Calculated properties

Within r2SCAN+rVV10, SnIr2S5 (P2/m, monoclinic) is found to have an elastic constant C44 of 10.7 GPa, an elastic constant C55 of 24.3 GPa, an elastic constant C66 of 60.1 GPa, an elastic constant C15 of 3.3 GPa, an elastic constant C25 of 8.3 GPa and an elastic constant C35 of -2.5 GPa.

Within HSE, RhTi4S8 (C2/m, monoclinic) is found to have a theoretical VBM–CBM gap of 0.00 eV.

Ba2AuAl7 (P4mm, tetragonal) was studied in r²SCAN, where its resistivity–mean free path product along the worst axis equals 34.0 ×10⁻¹⁶ Ω m².

MgIn2Se4 (Fd-3m, cubic) was studied in r2SCAN+rVV10, where its effective mass of electrons equals 0.33 m0.

Within r²SCAN, LaCuAs2 (P4/nmm, tetragonal) is found to have an absolute value of eQV_zz/h at the copper nucleus of 4.66 MHz and a Cu NQR frequency ν_NQR (highest line) of 2.33 MHz.

Ba2NiPt4Sn3 (P-4m2) was studied in r²SCAN, where its theoretical band gap including spin-orbit coupling equals 0.00 eV.

TaFeGa (Imma) was studied in r²SCAN, where its Ta 5d orbital occupancy per atom equals 4.1, its Ta 5d-band center vs. EF (occupied states) equals -2.01 eV, its Fe 3d orbital occupancy per atom equals 6.7, its Fe 3d-band center vs. EF (occupied states) equals -2.49 eV, its Ga 4s orbital occupancy per atom equals 1.0 and its Ga 4s-band center vs. EF (occupied states) equals -7.70 eV.

RbAlF4 (Pmmn, orthorhombic) was studied in r²SCAN, where its modulus of rigidity (G) equals 34.9 GPa, its Young's modulus equals 85.0 GPa, its Poisson's ratio equals 0.22, its volumetric mass density equals 3.82 g/cc, its bulk modulus of elasticity equals 50.2 GPa and its universal anisotropy index A^U equals 0.67.

BaIrGa (P4/nmm, tetragonal) was studied in r2SCAN+rVV10, where its plasma frequency equals 0.59 eV, its RMS Fermi velocity equals 2.21 ×10⁵ m/s, its product of resistivity and mean free path equals 352 ×10⁻¹⁶ Ω m², its ħω_p,min equals 0.41 eV, its highest plasma frequency ωp in any direction equals 0.66 eV and its ρλ product along the best axis equals 293 ×10⁻¹⁶ Ω m².

YNi5Ga7 (Imm2, orthorhombic) was studied in r²SCAN, where its formation energy equals -0.46 eV/atom.

FeVF6 (R-3, rhombohedral) was studied in r2SCAN+U, where its μ_0M_s equals 0.35 T.

Within r²SCAN, MnPd5Au2 (I4/mmm, tetragonal) is found to have a formation energy of -0.24 eV/atom.

Within r²SCAN, Ca2B2O5 (P2_1/c, monoclinic) is found to have a b-axis hole effective mass of 4.8 m0 and an effective hole mass parallel to a of 9.6 m0.

Within r²SCAN, Mn3Fe2RhAs3 (Amm2, orthorhombic) is found to have a K0 of 136 GPa.

Within r²SCAN, La14InSn (P4/mmm, tetragonal) is found to have a V/N of 35.0 Å3/atom.

Within r2SCAN+U shifted to the HSE06 gap, NiP2O7 (P-1) is found to have a refractive index at 589 nm in a direction 53° from the a axis of 2.38, a n(589 nm) at 33° from c of 2.89 and a refractive index at 589 nm in a direction 44° from the a axis of 3.45.